{"compound": "zinc-blende gallium arsenide", "system": "substitutional silver on the gallium site, defect charge of -2", "method": "GGA-PBEsol", "Ag-As bond length (4 nearest As atoms) [angstrom]": 2.48, "harmonic silver–arsenic stretch constant for the 4 closest arsenic atoms [eV/Å²]": 5.4}